Calculated properties

crystal	case	theory	remark	result
an interstitial N2 molecule in amorphous In-Ga-Zn oxide (In:Ga:Zn = 1:4:1)	mean over sites beside voids	HISS + transition-state theory with r2SCAN prefactors	a learned potential made the glass; not checked against measurements; a lower hop is often missed; one hop doesn't show how mobile it is	log10 of the lowest-barrier hop's rate per second (charge 0, N2 moves to another place, at 100 °C) -14.2; log10 of the lowest-barrier hop's rate per second (charge 0, N2 moves to another place, at 250 °C) -6.5; log10 of the lowest-barrier hop's rate per second (charge 0, N2 moves to another place, at 400 °C) -2.3
F on O's site in amorphous In-Ga-Zn oxide (In:Ga:Zn = 2:3:1)	mean over sites	HISS + transition-state theory with r2SCAN prefactors	a learned potential made the glass; not checked against measurements; a lower hop is often missed; one hop doesn't show how mobile it is	log10 of the lowest-barrier hop's rate per second (charge +1, F moves to another place, at 100 °C) -9.8; log10 of the lowest-barrier hop's rate per second (charge +1, F moves to another place, at 250 °C) -3.2; log10 of the lowest-barrier hop's rate per second (charge +1, F moves to another place, at 400 °C) 0.4
Cl interstitial in 1:1:2 (In:Ga:Zn) amorphous In-Ga-Zn oxide	site-averaged	r2SCAN + transition-state theory	a learned potential made the glass; not checked against measurements; a lower hop is often missed; one hop doesn't show how mobile it is	log10 of the lowest-barrier hop's rate per second (charge -1, Cl moves to another place, at 100 °C) -7.2; log10 of the lowest-barrier hop's rate per second (charge -1, Cl moves to another place, at 250 °C) -1.4; log10 of the lowest-barrier hop's rate per second (charge -1, Cl moves to another place, at 400 °C) 1.7
F occupying the oxygen site in amorphous 4:1:1 In-Ga-Zn oxide	site-averaged	HISS + transition-state theory with r2SCAN prefactors	a learned potential made the glass; not checked against measurements; a lower hop is often missed; one hop doesn't show how mobile it is	log10 of the lowest-barrier hop's rate per second (charge +1, F moves to another place, at 100 °C) -9.9; log10 of the lowest-barrier hop's rate per second (charge +1, F moves to another place, at 250 °C) -3.2; log10 of the lowest-barrier hop's rate per second (charge +1, F moves to another place, at 400 °C) 0.4
interstitial F in amorphous Ga-Zn oxide (Ga:Zn = 1:1)	mean over sites	r2SCAN + transition-state theory	a learned potential made the glass; not checked against measurements; a lower hop is often missed; one hop doesn't show how mobile it is	log10 of the lowest-barrier hop's rate per second (charge -1, F moves to another place, at 100 °C) -0.6; log10 of the lowest-barrier hop's rate per second (charge -1, F moves to another place, at 250 °C) 3.3; log10 of the lowest-barrier hop's rate per second (charge -1, F moves to another place, at 400 °C) 5.4
an O vacancy holding one H in amorphous In-Si-Zn oxide (In:Si:Zn = 3:1:2)	mean over sites	HISS + transition-state theory with r2SCAN prefactors	a learned potential made the glass; not checked against measurements	log10 of the lowest-barrier hop's rate per second (charge +1, from H on metal to a hydroxyl, at 100 °C) -3.3; log10 of the lowest-barrier hop's rate per second (charge +1, from H on metal to a hydroxyl, at 250 °C) 1.4; log10 of the lowest-barrier hop's rate per second (charge +1, from H on metal to a hydroxyl, at 400 °C) 4.1
molecule of O2 occupying an interstice in an amorphous oxide of Ga and Zn in the atomic ratio 1:2	sites beside voids, averaged	HSE06 + transition-state theory with r2SCAN prefactors	a learned potential made the glass; not checked against measurements; it may sooner change its charge at most sites; a lower hop is often missed; one hop doesn't show how mobile it is	log10 of the lowest-barrier hop's rate per second (charge 0, O2 moves to another place, at 100 °C) -9.0; log10 of the lowest-barrier hop's rate per second (charge 0, O2 moves to another place, at 250 °C) -3.0; log10 of the lowest-barrier hop's rate per second (charge 0, O2 moves to another place, at 400 °C) 0.3
interstitial F in amorphous In-Ga oxide (In:Ga = 3:1)	mean over sites	DD-PBE0 + transition-state theory with r2SCAN prefactors	a learned potential made the glass; not checked against measurements; a lower hop is often missed; one hop doesn't show how mobile it is	log10 of the lowest-barrier hop's rate per second (charge -1, F moves to another place, at 100 °C) 0.1; log10 of the lowest-barrier hop's rate per second (charge -1, F moves to another place, at 250 °C) 3.7; log10 of the lowest-barrier hop's rate per second (charge -1, F moves to another place, at 400 °C) 5.7
O vacancy binding two H atoms in amorphous In-Ga-Zn-O (In:Ga:Zn = 3:1:2)	site-averaged	HISS + transition-state theory with r2SCAN prefactors	a learned potential made the glass; not checked against measurements	log10 of the lowest-barrier hop's rate per second (charge 0, H moves among the metals, at 100 °C) 4.1; log10 of the lowest-barrier hop's rate per second (charge 0, H moves among the metals, at 250 °C) 6.5; log10 of the lowest-barrier hop's rate per second (charge 0, H moves among the metals, at 400 °C) 7.8
interstitial F in amorphous InGaZnO4 of low density (5.24 g/cm³)	mean over sites	DD-PBE0 + transition-state theory with r2SCAN prefactors	a learned potential made the glass; not checked against measurements; a lower hop is often missed; one hop doesn't show how mobile it is	log10 of the lowest-barrier hop's rate per second (charge -1, F moves to another place, at 100 °C) 0.0; log10 of the lowest-barrier hop's rate per second (charge -1, F moves to another place, at 250 °C) 3.6; log10 of the lowest-barrier hop's rate per second (charge -1, F moves to another place, at 400 °C) 5.6
interstitial H in amorphous In-Y oxide (In:Y = 5:1)	mean over sites	HSE06 (relaxed in HSE06) + transition-state theory with r2SCAN prefactors	a learned potential made the glass; not checked against measurements; only 4 of 12 sites gave a value; a larger cell would probably lower r2SCAN's barrier at some sites	log10 of the lowest-barrier hop's rate per second (charge -1, from H on metal to a hydroxyl, at 100 °C) 0.4; log10 of the lowest-barrier hop's rate per second (charge -1, from H on metal to a hydroxyl, at 250 °C) 4.1; log10 of the lowest-barrier hop's rate per second (charge -1, from H on metal to a hydroxyl, at 400 °C) 6.2
missing oxygen atom in amorphous Ga-Zn oxide with an Ga-to-Zn atomic ratio of 2:1	site-averaged	HSE06 + transition-state theory with r2SCAN prefactors	a learned potential made the glass; not checked against measurements	log10 of the lowest-barrier hop's rate per second (charge +2, the vacancy moves, at 100 °C) 2.9